Simulation summary

When a C atom (in C12H16HfN; bonded to 3 C and Hf; one of 2 alike) of the adsorbed product of the step O-Hf(MeCp)2(OMe)* + NH3 → O-Hf(MeCp)2(NH2)* + MeOH (earlier: Hf(MeCp)2Me(OMe) binds at O-H and loses Me as CH4) on OH-terminated α-cristobalite SiO2(101) bearing 4.9 single Si–OH groups per square nanometer (0.61 nm⁻² coverage) is calculated with PBEsol ΔSCF on r²SCAN+rVV10 geometries (remark: not checked against measurements; the product may have lower forms), the core-level C 1s binding-energy shift (relative to C bonded to 3 C and Hf in gaseous Hf(MeCp)2Me(OMe)) is 0.45 eV.